{"formula": "cubic GaAs", "case": "Ir_{Ga}, charge +1, spin 1/2, about C3v symmetry, nucleus: As with 4 Ga at 2.45 to 2.46 Å, 6.14 Å from the atom with the most spin, mean of 3 alike", "xc": "PBEsol on HSE06 geometries", "remark": "sensitive to the k-mesh", "⁷⁵As nuclear quadrupole coupling constant [MHz]": 14.6, "net unpaired spin inside the atomic Voronoi polyhedron [electrons]": 0.017}